First-principles data

tetragonal SrLa₂Ga₃ [P4/mmm]
functional: AM05
density of states within about 0.2 eV of the Fermi level: 0.694 states/eV per atom

trigonal Ga₂Al₂N₃P [P3m1], +0.8% equibiaxial strain in (0001)
functional: DFT (LDA)
density of states within about 0.2 eV of the Fermi level: 0.047 states/eV per atom
energy relative to the unstrained cell: 1.570 meV/atom
mean in-plane stress, positive in tension: 2.474 GPa